Q: What does r²SCAN give for a Tc-on-Hf substitution in monoclinic HfO2 (net spin moment: 2 μB for charge -1, 1 μB for charge -2) (remark: such energies were too low in their lab check)?
A: The vertical electron photoionization energy of the defect in charge state -2 is 1.27 eV.

Q: What does r2SCAN+rVV10 give for the reaction Si2H6(g) + H* → SiH3* + SiH4(g) (exchange with a surface group; the molecule's Si atom gives one of its own H atoms to the leaving group, and takes the surface's) at a surface Ge atom on H-covered Ge(110) (1.36 nm² cell)?
A: The ZPE contribution to the surface reaction barrier E_a, referenced to the adsorbed reactant is -0.07 eV, the ZPE correction to the apparent activation barrier, measured from the separated reactants is -0.05 eV, the ΔZPE_ads before reaction is 0.03 eV and the ΔE_ZPE of the overall reaction, from separated reactants to separated products is 0.00 eV.

Q: What does r²SCAN give for an O atom (bonded to 2 In and 1 Zn; to 2 In and 2 Zn without the defect; 2.16 Å from the defect) at an O vacancy (charge +2; the missing O was bonded to 3 In; nearest metals In at 1.9 Å, In at 2.1 Å, In at 2.6 Å, Zn at 2.9 Å and Zn at 3.3 Å) in amorphous In-Zn oxide (In:Zn = 1:1) (remark: not checked against measurements; a learned potential made the glass; without the cell's charged background, about 0.2 eV higher per unit of positive charge; with the core hole its sign may differ)?
A: The O 1s BE shift (initial state only) vs. mean O BE of the defect-free film is -0.18 eV and the initial-state O 1s core-level binding energy shift relative to the same atom in the defect-free structure is -0.04 eV.

Task: estimate the r²SCAN result for Zn-Si co-doped wurtzite Al0.67Sc0.33N with 2.08% Zn and 2.08% Si on the cation sites (fully relaxed, single Al30Sc16SiZnN48 SQS) (remark: the same calculation in r2SCAN+rVV10 missed its lab check).
Answer: k_t² 19.1 %

Task: estimate the PBEsol ΔSCF on r2SCAN+rVV10 geometries result for a C atom (in C4H10O3P; bonded to 3 H and C) of reacted BuPO3H2 (split into C4H10O3P (on Si) and H (on O)) on dried amorphous SiO2, with strained, exposed Si and 1.4 free OH per nm² (coverage 0.69 per nm²) (remark: its lab check passed, but had no case like this; one small patch, and a learned potential made the glass; the surface is metastable, as it has a lower form; other products may be lower).
Answer: C 1s XPS binding energy referred to the vacuum level of the surface before adsorption and calibrated to a single measured peak 290.40 eV

Q: What does RPBE//r2SCAN+rVV10 give for a neutral C atom on N's site in GaN (0001) growth surface, 2×2, with N adatoms and H surface coverage (1.05 nm² slab cell) (remark: r2SCAN+rVV10 missed its lab check; the polar slab has an unscreened field)?
A: The E(layer 2) − E(layer 6) is -0.85 eV and the segregation energy from the sixth to the fourth atomic layer, negative if favourable is -0.13 eV.

Task: estimate the r2SCAN on r2SCAN+rVV10 geometries result for an O atom (in CO; bonded to C) of reacted COS (split into CO (on Ru) and S (on Ru)) on Ru(0001) surface with a 1/4 ML p(2×2) oxygen adlayer in hcp hollow sites (coverage = 0.99/nm2) (remark: other products may be lower).
Answer: ground-state Bader charge of O -1.12 e, q_Bader(O) with the core hole (hole charge included) -0.71 e and change in adsorbate Bader electron population from the ground state to the core-hole state (overestimates electron transfer) 0.93

Task: estimate the transition-state theory on optB88-vdW//r2SCAN+rVV10 result for the reaction [C4H7O]* + HfI4 → I* + [C4H7O]HfI3* at a full inhibitor layer of butanal (bound by butanal → C4H7O* + ½ H2; 4.0 per nm²) on bare W(110) slab (surface cell area 1.48 nm², p = 10 Pa) (remark: not checked against measurements; a product has no bond to the surface, and might desorb; from a constrained structure, not a true saddle; the product can fall back, so it assumes a further step that takes 1 s; the top may be a constrained point on the way into the layer; with estimated vibrations).
Answer: common logarithm of the net per-site reaction rate in s⁻¹ at 150 °C, competition from other reactions ignored -3.7, common logarithm of the net per-site reaction rate in s⁻¹ at 250 °C, competition from other reactions ignored -5.8 and common logarithm of the net per-site reaction rate in s⁻¹ at 350 °C, competition from other reactions ignored -7.1